Calculated properties

| Formula | Symmetry | Functional | Remark | Energy relative to the composition-weighted average of CaV₂O₆ and CaNb₂O₆ in their C2/m forms [meV/atom] |
|---|---|---|---|---|
| CaNbVO₆ | Cm, No. 8 | HSE06 hybrid DFT | doubtful: the cell and its end members may not have kept one structure | 34.20 |